## a free-standing (101) film of 6 cation layers cut from tetragonal (P42/nmc) ZrO2, indexed on a 3.6 × 3.6 × 5.2 Å cell, bare, doped with 1 Ta for Zr and 1 N for O per 45 Å² cell, dopants in the second cation layer
r²SCAN+rVV10 results
remark: not checked against measurements
mean change on doping in the bond vectors of cation layer 1, counted from the face near the dopants: 0.45 Å
mean change on doping in the bond vectors of cation layer 2, counted from the face near the dopants: 0.39 Å
mean change on doping in the bond vectors of cation layer 3, counted from the face near the dopants: 0.21 Å
mean change on doping in the bond vectors of cation layer 4, counted from the face near the dopants: 0.06 Å
mean change on doping in the bond vectors of cation layer 5, counted from the face near the dopants: 0.02 Å
mean change on doping in the bond vectors of cation layer 6, counted from the face near the dopants: 0.01 Å

## isolated slab with 6 metal-atom layers built from bulk P21/c HfO2 in the (-111) orientation, with 2 H2O taken up on each face, doped with 2 N for O and 1 O vacancy per 44 Å² cell, dopants in the second cation layer
r²SCAN+rVV10 results
remark: not checked against measurements
mean change on doping in the bond vectors of cation layer 1, counted from the face near the dopants: 0.15 Å
mean change on doping in the bond vectors of cation layer 2, counted from the face near the dopants: 0.43 Å
mean change on doping in the bond vectors of cation layer 3, counted from the face near the dopants: 0.03 Å
mean change on doping in the bond vectors of cation layer 4, counted from the face near the dopants: 0.01 Å
mean change on doping in the bond vectors of cation layer 5, counted from the face near the dopants: 0.00 Å
mean change on doping in the bond vectors of cation layer 6, counted from the face near the dopants: 0.00 Å

## a free-standing (101) film of 6 cation layers cut from tetragonal (P42/nmc) HfO2, indexed on a 3.6 × 3.6 × 5.2 Å cell, with 2 H2O taken up on each face, doped with 1 Al for Hf and 1 interstitial H per 45 Å² cell, dopants in the middle layers
r²SCAN+rVV10 results
remark: not checked against measurements; the doped film is only metastable; sensitive to the arrangement of H
mean Δ bond vector, doped vs undoped, cation layer 1 from the face with the higher undoped vacuum level: 0.09 Å
mean Δ bond vector, doped vs undoped, cation layer 2 from the face with the higher undoped vacuum level: 0.22 Å
mean Δ bond vector, doped vs undoped, cation layer 3 from the face with the higher undoped vacuum level: 0.44 Å
mean Δ bond vector, doped vs undoped, cation layer 4 from the face with the higher undoped vacuum level: 0.27 Å
mean Δ bond vector, doped vs undoped, cation layer 5 from the face with the higher undoped vacuum level: 0.14 Å
mean Δ bond vector, doped vs undoped, cation layer 6 from the face with the higher undoped vacuum level: 0.07 Å

## t-ZrO2 (101) slab in vacuum (P42/nmc, 6 cation layers), indexed on a 3.6 × 3.6 × 5.2 Å cell, with 2 H2O taken up on each face, doped with 1 Sr for Zr and 1 O vacancy per 45 Å² cell, dopants in the middle layers
r²SCAN+rVV10 results
remark: not checked against measurements
mean change on doping in the bond vectors of cation layer 1, counted from the surface, mean of both faces: 0.19 Å
mean change on doping in the bond vectors of cation layer 2, counted from the surface, mean of both faces: 0.24 Å
mean change on doping in the bond vectors of cation layer 3, counted from the surface, mean of both faces: 0.32 Å

## isolated slab with 6 metal-atom layers built from bulk P21/c Hf0.5Zr0.5O2 in the (111) orientation, Hf and Zr in alternate planes, bare, doped with 2 La for Hf and 1 O vacancy per 49 Å² cell, dopants in the outermost cation layer
r²SCAN+rVV10 results
remark: not checked against measurements
mean change on doping in the bond vectors of cation layer 1, counted from the face near the dopants: 0.54 Å
mean change on doping in the bond vectors of cation layer 2, counted from the face near the dopants: 0.24 Å
mean change on doping in the bond vectors of cation layer 3, counted from the face near the dopants: 0.06 Å
mean change on doping in the bond vectors of cation layer 4, counted from the face near the dopants: 0.02 Å
mean change on doping in the bond vectors of cation layer 5, counted from the face near the dopants: 0.01 Å
mean change on doping in the bond vectors of cation layer 6, counted from the face near the dopants: 0.00 Å

## polar o-phase (Pca21) ZrO2 (100) film with 6 layers of metal ions and vacuum on both sides, polar axis c, 1×2 cell, bare, doped with 1 La for Zr and 1 F for O per 51 Å² cell, dopants in the middle layers
r²SCAN+rVV10 results
remark: not checked against measurements
mean change on doping in the bond vectors of cation layer 1, counted from the surface, mean of both faces: 0.06 Å
mean change on doping in the bond vectors of cation layer 2, counted from the surface, mean of both faces: 0.15 Å
mean change on doping in the bond vectors of cation layer 3, counted from the surface, mean of both faces: 0.14 Å

## free-standing (0001) film of 6 cation layers cut from hexagonal (P-3m1) La2O3, indexed on a 3.9 × 3.9 × 6.1 Å cell, 2×2 cell, bare, doped with 1 Hf for La and 1 N for O per 53 Å² cell, dopants in the middle layers
r²SCAN+rVV10 results
remark: not checked against measurements
mean change on doping in the bond vectors of cation layer 1, counted from the surface, mean of both faces: 0.08 Å
mean change on doping in the bond vectors of cation layer 2, counted from the surface, mean of both faces: 0.10 Å
mean change on doping in the bond vectors of cation layer 3, counted from the surface, mean of both faces: 0.20 Å

## free-standing rutile (P42/mnm) TiO2(110) slab with 6 cation layers, 2×1 cell, bare, doped with 1 Zr for Ti per 38 Å² cell, dopants in the second cation layer
r²SCAN+rVV10 results
remark: not checked against measurements
mean change on doping in the bond vectors of cation layer 1, counted from the face near the dopants: 0.03 Å
mean change on doping in the bond vectors of cation layer 2, counted from the face near the dopants: 0.08 Å
mean change on doping in the bond vectors of cation layer 3, counted from the face near the dopants: 0.01 Å
mean change on doping in the bond vectors of cation layer 4, counted from the face near the dopants: 0.01 Å
mean change on doping in the bond vectors of cation layer 5, counted from the face near the dopants: 0.00 Å
mean change on doping in the bond vectors of cation layer 6, counted from the face near the dopants: 0.00 Å

## t-ZrO2 (101) slab in vacuum (P42/nmc, 6 cation layers), indexed on a 3.6 × 3.6 × 5.2 Å cell, bare, doped with 2 Sm for Zr and 1 O vacancy per 45 Å² cell, dopants in the middle layers
r²SCAN+rVV10 results
remark: not checked against measurements; the doped film is only metastable
mean change on doping in the bond vectors of cation layer 1, counted from the surface, mean of both faces: 0.17 Å
mean change on doping in the bond vectors of cation layer 2, counted from the surface, mean of both faces: 0.16 Å
mean change on doping in the bond vectors of cation layer 3, counted from the surface, mean of both faces: 0.38 Å

## free-standing rutile (P42/mnm) TiO2(110) slab with 6 cation layers, 2×1 cell, bare, doped with 2 Dy for Ti and 1 O vacancy per 38 Å² cell, dopants in the second cation layer
r²SCAN+rVV10 results
remark: not checked against measurements
mean change on doping in the bond vectors of cation layer 1, counted from the face near the dopants: 0.19 Å
mean change on doping in the bond vectors of cation layer 2, counted from the face near the dopants: 1.07 Å
mean change on doping in the bond vectors of cation layer 3, counted from the face near the dopants: 0.21 Å
mean change on doping in the bond vectors of cation layer 4, counted from the face near the dopants: 0.07 Å
mean change on doping in the bond vectors of cation layer 5, counted from the face near the dopants: 0.02 Å
mean change on doping in the bond vectors of cation layer 6, counted from the face near the dopants: 0.01 Å

## a free-standing (001) film of 6 cation layers cut from polar orthorhombic (Pca21) Hf0.5Zr0.5O2, polar axis c, Hf and Zr in alternate planes, 1×2 cell, with 2 × (OH⁻ added on the positive face and H⁺ added on the negative face), doped with 2 N for O and 1 O vacancy per 53 Å² cell, dopants in the outermost cation layer at the polarization's positive face
r²SCAN+rVV10 results
remark: not checked against measurements; includes a lasting rearrangement of the host
average bond-vector distortion on doping, cation layer 1 counted from the P⁺ face: 0.53 Å
average bond-vector distortion on doping, cation layer 2 counted from the P⁺ face: 0.13 Å
average bond-vector distortion on doping, cation layer 3 counted from the P⁺ face: 0.04 Å
average bond-vector distortion on doping, cation layer 4 counted from the P⁺ face: 0.01 Å
average bond-vector distortion on doping, cation layer 5 counted from the P⁺ face: 0.01 Å
average bond-vector distortion on doping, cation layer 6 counted from the P⁺ face: 0.00 Å

## a free-standing (-111) film of 6 cation layers cut from monoclinic (P21/c) HfO2, bare, doped with 1 Mg for Hf and 1 O vacancy per 44 Å² cell, dopants in the middle layers
r²SCAN+rVV10 results
remark: not checked against measurements
mean change on doping in the bond vectors of cation layer 1, counted from the surface, mean of both faces: 0.05 Å
mean change on doping in the bond vectors of cation layer 2, counted from the surface, mean of both faces: 0.08 Å
mean change on doping in the bond vectors of cation layer 3, counted from the surface, mean of both faces: 0.23 Å

## polar o-phase (Pca21) ZrO2 (100) film with 6 layers of metal ions and vacuum on both sides, polar axis c, 1×2 cell, bare, doped with 1 Nb for Zr and 1 N for O per 51 Å² cell, dopants in the second cation layer
r²SCAN+rVV10 results
remark: not checked against measurements
mean change on doping in the bond vectors of cation layer 1, counted from the face near the dopants: 0.12 Å
mean change on doping in the bond vectors of cation layer 2, counted from the face near the dopants: 0.14 Å
mean change on doping in the bond vectors of cation layer 3, counted from the face near the dopants: 0.06 Å
mean change on doping in the bond vectors of cation layer 4, counted from the face near the dopants: 0.02 Å
mean change on doping in the bond vectors of cation layer 5, counted from the face near the dopants: 0.01 Å
mean change on doping in the bond vectors of cation layer 6, counted from the face near the dopants: 0.01 Å

## free-standing rutile (P42/mnm) TiO2(110) slab with 6 cation layers, 2×1 cell, bare, doped with 2 Ga for Ti and 1 O vacancy per 38 Å² cell, dopants in the second cation layer
r²SCAN+rVV10 results
remark: not checked against measurements
mean change on doping in the bond vectors of cation layer 1, counted from the face near the dopants: 0.09 Å
mean change on doping in the bond vectors of cation layer 2, counted from the face near the dopants: 0.51 Å
mean change on doping in the bond vectors of cation layer 3, counted from the face near the dopants: 0.06 Å
mean change on doping in the bond vectors of cation layer 4, counted from the face near the dopants: 0.02 Å
mean change on doping in the bond vectors of cation layer 5, counted from the face near the dopants: 0.01 Å
mean change on doping in the bond vectors of cation layer 6, counted from the face near the dopants: 0.00 Å

## isolated slab with 6 metal-atom layers built from bulk P21/c HfO2 in the (-111) orientation, with 2 H2O taken up on each face, doped with 1 Ti for Hf per 44 Å² cell, dopants in the outermost cation layer
r²SCAN+rVV10 results
remark: not checked against measurements
mean change on doping in the bond vectors of cation layer 1, counted from the face near the dopants: 0.08 Å
mean change on doping in the bond vectors of cation layer 2, counted from the face near the dopants: 0.02 Å
mean change on doping in the bond vectors of cation layer 3, counted from the face near the dopants: 0.00 Å
mean change on doping in the bond vectors of cation layer 4, counted from the face near the dopants: 0.00 Å
mean change on doping in the bond vectors of cation layer 5, counted from the face near the dopants: 0.00 Å
mean change on doping in the bond vectors of cation layer 6, counted from the face near the dopants: 0.00 Å

## polar o-phase (Pca21) Hf0.5Zr0.5O2 (001) film with 6 layers of metal ions and vacuum on both sides, polar axis c, Hf and Zr in alternate planes, 1×2 cell, with 2 × (OH⁻ added on the positive face and H⁺ added on the negative face), doped with 2 Sc for Hf and 1 O vacancy per 53 Å² cell, dopants in the middle layers
r²SCAN+rVV10 results
remark: not checked against measurements
average bond-vector distortion on doping, cation layer 1 counted from the P⁺ face: 0.03 Å
average bond-vector distortion on doping, cation layer 2 counted from the P⁺ face: 0.04 Å
average bond-vector distortion on doping, cation layer 3 counted from the P⁺ face: 0.16 Å
average bond-vector distortion on doping, cation layer 4 counted from the P⁺ face: 0.31 Å
average bond-vector distortion on doping, cation layer 5 counted from the P⁺ face: 0.50 Å
average bond-vector distortion on doping, cation layer 6 counted from the P⁺ face: 0.48 Å